{"formula": "HfRuVN3", "sg": "No. 44", "case": "on the lattice of HfTiVN3", "xc": "LDA", "density of states within about 0.2 eV of the Fermi level [states/eV per atom]": 0.613, "spin polarisation near the Fermi level [%]": 56.40, "largest spin moment on one atom [μB]": 0.856}
{"formula": "RuAu", "sg": "P4/nmm", "xc": "PBEsol+SOC", "density of states within about 0.2 eV of the Fermi level [states/eV per atom]": 0.820}
{"formula": "TiNbCAs", "sg": "P-6m2", "xc": "r²SCAN", "density of states within about 0.2 eV of the Fermi level [states/eV per atom]": 0.261}
{"formula": "YbCo2", "sg": "Fd-3m", "case": "+3% biaxial strain in the (001) plane, other dimensions held", "xc": "PBEsol", "density of states within about 0.2 eV of the Fermi level [states/eV per atom]": 1.897, "spin polarisation near the Fermi level [%]": -80.85, "largest spin moment on one atom [μB]": 1.426, "energy relative to the unstrained cell [meV/atom]": 20.52, "mean in-plane stress, positive in tension [GPa]": 7.183}
{"formula": "CaAg2Ga", "sg": "R-3m", "xc": "PBEsol", "density of states within about 0.2 eV of the Fermi level [states/eV per atom]": 0.379, "mean Fermi velocity [10⁵ m/s]": 8.451, "shear modulus (Hill average) [GPa]": 23.52, "Young's modulus (Hill average) [GPa]": 59.78, "elastic constant C11 [GPa]": 125.7, "elastic constant C12 [GPa]": 51.99}
{"formula": "Pt2CuAl3", "sg": "No. 164", "xc": "HSE06", "density of states within about 0.2 eV of the Fermi level [states/eV per atom]": 0.166}
{"formula": "Sc4NiIr3", "sg": "No. 139", "xc": "LDA", "density of states within about 0.2 eV of the Fermi level [states/eV per atom]": 0.435}
{"formula": "NbRuSi", "sg": "No. 187", "case": "+3% biaxial strain in the (10-10) plane", "xc": "r²SCAN", "density of states within about 0.2 eV of the Fermi level [states/eV per atom]": 0.562, "mean Fermi velocity [10⁵ m/s]": 5.010, "energy relative to the unstrained cell [meV/atom]": 29.44, "mean in-plane stress, positive in tension [GPa]": 9.990}
{"formula": "silver", "sg": "No. 166", "xc": "HSE06", "density of states within about 0.2 eV of the Fermi level [states/eV per atom]": 0.242}
{"formula": "Nb2Ag", "sg": "No. 69", "case": "on the lattice of Nb2Cu", "xc": "r²SCAN", "density of states within about 0.2 eV of the Fermi level [states/eV per atom]": 0.605, "mean Fermi velocity [10⁵ m/s]": 5.416}
{"formula": "SrPt3Ga2", "sg": "P6/mmm", "xc": "PBEsol", "density of states within about 0.2 eV of the Fermi level [states/eV per atom]": 0.254, "shear modulus (Hill average) [GPa]": 70.58, "Young's modulus (Hill average) [GPa]": 182.0, "elastic constant C11 [GPa]": 232.1, "elastic constant C12 [GPa]": 76.54, "elastic constant C13 [GPa]": 101.7}
{"formula": "HfZrCSe", "sg": "P63mc", "case": "on the lattice of HfZrCS", "xc": "OFR2", "density of states within about 0.2 eV of the Fermi level [states/eV per atom]": 0.174}
{"formula": "Ta2NbWRu2", "sg": "Cmmm", "xc": "PBEsol", "density of states within about 0.2 eV of the Fermi level [states/eV per atom]": 0.725, "shear modulus (Hill average) [GPa]": 104.0, "Young's modulus (Hill average) [GPa]": 276.1, "Drude plasma energy (mean over directions) [eV]": 4.300, "resistivity times mean free path, ρλ (mean over directions) [10⁻¹⁶ Ω m²]": 12.63, "Poisson's ratio (Hill average)": 0.328}
{"formula": "Li2IrSb", "sg": "No. 216", "xc": "rev-vdW-DF2", "density of states within about 0.2 eV of the Fermi level [states/eV per atom]": 0.481, "mean Fermi velocity [10⁵ m/s]": 6.568}
{"formula": "Ti2Sn", "sg": "No. 139", "xc": "WC", "density of states within about 0.2 eV of the Fermi level [states/eV per atom]": 1.093, "mean Fermi velocity [10⁵ m/s]": 1.860}
{"formula": "Ti2TaNi", "sg": "No. 123", "xc": "WC", "density of states within about 0.2 eV of the Fermi level [states/eV per atom]": 0.899, "mean Fermi velocity [10⁵ m/s]": 2.405}
{"formula": "NbMo2CN2", "sg": "No. 38", "xc": "HISS+SOC", "density of states within about 0.2 eV of the Fermi level [states/eV per atom]": 0.288}
{"formula": "Y2AuZn", "sg": "No. 6", "xc": "PBEsol", "density of states within about 0.2 eV of the Fermi level [states/eV per atom]": 0.783, "mean Fermi velocity [10⁵ m/s]": 2.742, "shear modulus (Hill average) [GPa]": 25.68, "Young's modulus (Hill average) [GPa]": 69.05, "Drude plasma energy (mean over directions) [eV]": 3.001, "resistivity times mean free path, ρλ (mean over directions) [10⁻¹⁶ Ω m²]": 19.33}
{"formula": "Ca2Os2Ge2C", "sg": "No. 12", "xc": "HSE06", "density of states within about 0.2 eV of the Fermi level [states/eV per atom]": 0.272}
{"formula": "Pt5Au", "sg": "No. 123", "xc": "TPSS", "density of states within about 0.2 eV of the Fermi level [states/eV per atom]": 1.500}
{"formula": "AuZn2Al", "sg": "No. 119", "xc": "r²SCAN", "density of states within about 0.2 eV of the Fermi level [states/eV per atom]": 0.343, "mean Fermi velocity [10⁵ m/s]": 10.39, "Drude plasma energy (mean over directions) [eV]": 9.108, "Drude plasma energy (in the basal plane) [eV]": 9.042, "Drude plasma energy (along c) [eV]": 9.239, "resistivity times mean free path, ρλ (mean over directions) [10⁻¹⁶ Ω m²]": 7.350}
{"formula": "copper germanide", "sg": "No. 139", "xc": "r²SCAN+rVV10", "density of states within about 0.2 eV of the Fermi level [states/eV per atom]": 0.243, "mean Fermi velocity [10⁵ m/s]": 9.031, "energy relative to the Pm-3m structure [meV/atom]": 0.17}
{"formula": "TaRuAgCu", "sg": "No. 47", "xc": "LDA (VWN)", "density of states within about 0.2 eV of the Fermi level [states/eV per atom]": 0.747, "mean Fermi velocity [10⁵ m/s]": 3.374}
{"formula": "SrCa2Si", "sg": "No. 123", "xc": "r²SCAN", "remark": "doubtful", "density of states within about 0.2 eV of the Fermi level [states/eV per atom]": 0.771}
{"formula": "Ir5Ru", "sg": "No. 123", "xc": "LDA", "density of states within about 0.2 eV of the Fermi level [states/eV per atom]": 0.899}
{"formula": "TiCuZnAl", "sg": "F-43m", "xc": "OFR2", "density of states within about 0.2 eV of the Fermi level [states/eV per atom]": 0.480, "mean Fermi velocity [10⁵ m/s]": 3.656}
{"formula": "BaAgN2", "sg": "P4/mmm", "xc": "HSE12s+SOC", "density of states within about 0.2 eV of the Fermi level [states/eV per atom]": 0.556, "mean Fermi velocity [10⁵ m/s]": 2.909}
{"formula": "Ba2SrMg", "sg": "P4/mmm", "xc": "HSE06", "density of states within about 0.2 eV of the Fermi level [states/eV per atom]": 1.091, "mean Fermi velocity [10⁵ m/s]": 2.209}
{"formula": "Ba2PtSi", "sg": "No. 160", "xc": "r²SCAN", "density of states within about 0.2 eV of the Fermi level [states/eV per atom]": 0.706, "mean Fermi velocity [10⁵ m/s]": 2.903, "Drude plasma energy (mean over directions) [eV]": 2.574, "Drude plasma energy (in the basal plane) [eV]": 2.967, "Drude plasma energy (along c) [eV]": 1.507, "resistivity times mean free path, ρλ (along c) [10⁻¹⁶ Ω m²]": 77.48}
{"formula": "Ta2Mo2CN3", "sg": "Pm", "xc": "LAK", "density of states within about 0.2 eV of the Fermi level [states/eV per atom]": 0.252}
{"formula": "NiSn", "sg": "No. 194", "case": "+1.5% uniaxial strain along [0001]", "xc": "HSEsol", "density of states within about 0.2 eV of the Fermi level [states/eV per atom]": 0.388, "mean Fermi velocity [10⁵ m/s]": 9.439, "energy relative to the unstrained cell [meV/atom]": 1.697, "uniaxial stress, positive in tension [GPa]": 2.089}
{"formula": "Ir2CuZn4", "sg": "No. 65", "case": "on the lattice of Ir2AuZn4", "xc": "r²SCAN", "density of states within about 0.2 eV of the Fermi level [states/eV per atom]": 0.256}